First-principles data

| Crystal | Space group | Functional | Calculated widest band gap in the vicinity of the Fermi level [eV] | Calculated energy of the lowest unoccupied state relative to the highest occupied state [eV] |
|---|---|---|---|---|
| Ga3In5S3Se5 | P3m1, trigonal | r2SCAN+D3(BJ)-ATM | 0.979 | 0.979 |